Computed values

Q: What does PET-MAD, by classical dynamics give for Li3BP2O8 (P-1) (element: Li, temperature: 600, vacancies: 2) (remark: perhaps an upper limit)?
A: The log₁₀ Dtr of Li (or upper bound) at 600 K for a vacancy fraction of 2% on its sublattice (universal-potential MD) is -6.80 cm²/s.